crystal & case & functional & remark & electron collisional ionisation rate coefficient in a Maxwellian plasma with kT_e = 2 eV [m³/s] & electron collisional ionisation rate coefficient in a Maxwellian plasma with kT_e = 3 eV [m³/s] & electron collisional ionisation rate coefficient in a Maxwellian plasma with kT_e = 5 eV [m³/s] & electron collisional ionisation rate coefficient in a Maxwellian plasma with kT_e = 10 eV [m³/s] \\
\hline
gaseous InO & name: indium monoxide & binary-encounter-Bethe (BEB) theory on G0W0 levels//ωB97X-D3(BJ) & not checked against measurements & 2.4e-16 & 1.7e-15 & 9.5e-15 & 4.4e-14 \\